Computed values

DFT-PBEsol run on Pt12PdIn3 [P4/mmm], neutral In-site vacancy (site 2 of 2), 32-atom cell, from the pure elements finished: formation enthalpy = 2.74 eV